{"formula": "ordered Cs0.5Rb0.5AuO", "sg": "Immm, No. 71", "xc": "MACE-MPA-0 (machine-learned potential)", "volume per atom [Å³/atom]": 27.0}
{"formula": "Ca2CdO3", "sg": "P-3m1, No. 164", "case": "point defect Cl_O (next to 3 Ca and 3 Cd), 1/12 substitution", "xc": "DFT (PBEsol)", "remark": "doubtful: the moment doesn't fit the electron count, so bands are partly filled on this k-mesh", "reflectance R at λ = 589 nm [%]": 13.87, "real part of the complex refractive index at 589 nm": 2.183, "optical extinction coefficient at a wavelength of 589 nm": 0.087, "real part of the complex refractive index at 193 nm": 2.188, "optical extinction coefficient at a wavelength of 193 nm": 1.008}
{"formula": "SbAsN2O2", "sg": "P1, No. 1", "xc": "DFT (PBEsol)", "electron effective mass m* [m_0]": 0.49}
{"formula": "CaCu2O3", "sg": "Pmmn, No. 59", "xc": "DFT (PBEsol)", "reflectance R at λ = 589 nm [%]": 24.40, "real part of the complex refractive index at 589 nm": 1.241, "optical extinction coefficient at a wavelength of 589 nm": 1.242, "real part of the complex refractive index at 193 nm": 1.488, "optical extinction coefficient at a wavelength of 193 nm": 1.093}
{"formula": "ZrSb", "sg": "Cmcm", "case": "(010) surface, 10.4 Å film", "xc": "DFT (LDA)", "electronic DOS in a window of about ±0.2 eV centered on the Fermi energy [states/eV per atom]": 0.761}
{"formula": "InAl2NAs2", "sg": "Cm, No. 8", "case": "point defect O_N, 1/6 substitution", "xc": "hybrid DFT (HSE06)", "electronic DOS in a window of about ±0.4 eV centered on the Fermi energy [states/eV per atom]": 0.089}
{"formula": "α-TeO2", "sg": "P41212", "case": "Mo substituting for Te, 12.5% Mo", "xc": "DFT (r2SCAN)", "calculated HOMO-LUMO energy gap ΔEHL [eV]": 0.285}
{"formula": "LiTiSi2O6 clinopyroxene(0 0 1) surface", "sg": "C2/c, No. 15", "case": "7.4 Å thick", "xc": "DFT (r2SCAN)", "⟨dNN⟩ [Å]": 1.672, "height difference between the highest and lowest nuclei in the film [Å]": 6.488, "shortest interatomic distance d_min [Å]": 1.559}
{"formula": "ScZrNi4Al2", "sg": "P-6m2, No. 187", "case": "point defect Ga_Al, 12.5% Ga substitution", "xc": "vdW-DF-C09", "electronic DOS in a window of about ±0.4 eV centered on the Fermi energy [states/eV per atom]": 0.645}
{"formula": "MgBeCd2Te4(0 1 0) surface", "sg": "Cm, No. 8", "case": "11.0 Å thick", "xc": "DFT (r2SCAN)", "valence band maximum below the vacuum level [eV]": 5.63}
{"formula": "CuSiO3", "sg": "Pmma, No. 51", "xc": "vdW-DF-cx+U", "remark": "not the ground state", "highest spin magnetic moment among all atomic sites [μB]": 0.723}
{"formula": "SrCo2Ga2(1 0 0) surface", "sg": "I4/mmm, No. 139", "case": "4.1 Å thick", "xc": "HISS", "net magnetic moment μ [μB per atom]": 0.71}